Simulation summary

LiSr2(CN2)Br3 (space group #227) by r2SCAN meta-GGA → Li phonon band center 195 cm⁻¹, Sr phonon band center 113 cm⁻¹, C phonon band center 866 cm⁻¹, N phonon band center 573 cm⁻¹, Br phonon band center 84 cm⁻¹
yttrium sulfate (Y2(SO4)3) (space group #167), hole carriers by r2SCAN with spin–orbit coupling (remark: The holes are so heavy that they may hop rather than move in bands, which the calculation assumes) → (PF/τ)_max (300 K) 7.2 ×10¹⁰ W/(m K² s), (PF/τ)_max (600 K) 8.3 ×10¹⁰ W/(m K² s), (PF/τ)_max (900 K) 8.1 ×10¹⁰ W/(m K² s)
silver chromium thiophosphate (AgCrP2S6) (space group #13) by r2SCAN+rVV10 and PBEsol+U → wavenumber ν̃ of the most intense IR line 641 cm⁻¹, integrated molar absorption coefficient of the strongest IR band 819 km/mol, sum of infrared (IR) band intensities 2644 km/mol, highest polar longitudinal optical phonon frequency 658 cm⁻¹
GaAlSbAs (space group #160) by r2SCAN with spin–orbit coupling (remark: The undoped crystal's own electrons and holes change the coefficient by 10 μV/K or more up to 10¹⁹ per cm³ at 300 K, up to 10¹⁹ at 600 K and up to 10²⁰ at 900 K, and the second set's often at heavier doping and lower temperature too. Those values, of which some even have their sign reversed, hang on the gap, and on giving electrons and holes the same relaxation time. r2SCAN usually makes a gap too narrow. HSE06 gives these bands a gap of 0.04 eV) → σ/τ (undoped, 300 K) 0.82 ×10¹⁸ per Ω m s, σ/τ (undoped, 600 K) 2.3 ×10¹⁸ per Ω m s, σ/τ (undoped, 900 K) 4.1 ×10¹⁸ per Ω m s
monoclinic SiAs (space group C2/m), holes by r2SCAN with spin–orbit coupling (remark: The undoped crystal's own electrons and holes change the coefficient by 10 μV/K or more up to 10¹⁸ per cm³ at 900 K, and the second set's often at heavier doping and lower temperature too. Those values hang on the gap, and on giving electrons and holes the same relaxation time. r2SCAN usually makes a gap too narrow. HSE06 gives these bands a gap of 1.51 eV) → thermopower S with 1e+18 carriers/cm³ at 300 K 552 μV K⁻¹, thermopower S with 1e+19 carriers/cm³ at 300 K 353 μV K⁻¹, thermopower S with 1e+20 carriers/cm³ at 300 K 154 μV K⁻¹, thermopower S with 1e+21 carriers/cm³ at 300 K 16 μV K⁻¹
layered lithium chromium oxide (space group #166) by r2SCAN+U → per cent change in a-axis length for a unit-cell volume change of 1 per cent 0.27, axial strain εc (%) at a volume strain of 1% 0.47
Ca4Sb2S (space group #122) by r2SCAN+rVV10 (remark: without LO-TO splitting) → ω_max(Γ) 242 cm⁻¹
Sr2RhRuO8 (space group P1) by r2SCAN and HSE06 (remark: signs depend on the cell's orientation) → e11 0.26 C/m2, e12 -0.47 C/m2, e13 0.14 C/m2, e14 -0.30 C/m2, e15 -0.13 C/m2, e16 -0.01 C/m2
ZrGeTe (space group P4/nmm) by HSE06 with spin–orbit coupling → intrinsic carrier concentration at 300 K 7.5e+20 cm^-3, intrinsic carrier concentration at 600 K 7.8e+20 cm^-3, intrinsic carrier concentration at 900 K 8.3e+20 cm^-3
KZnAs (space group P63/mmc), electrons by r2SCAN with spin–orbit coupling → thermopower S with 1e+18 carriers/cm³ at 600 K -316 μV K⁻¹, thermopower S with 1e+19 carriers/cm³ at 600 K -144 μV K⁻¹, thermopower S with 1e+20 carriers/cm³ at 600 K -77 μV K⁻¹
Ba2TaO5 (space group #62) by r2SCAN and HSE06 → highest polar longitudinal optical phonon frequency 807 cm⁻¹
Rb2Ni3S4 (space group Fmmm), at 300 K by r2SCAN meta-GGA → median group velocity of heat-carrying phonons along the direction of highest thermal conductivity 1.8 km/s, median relaxation time τ of the heat carriers in the direction of maximum thermal conductivity 6.4 ps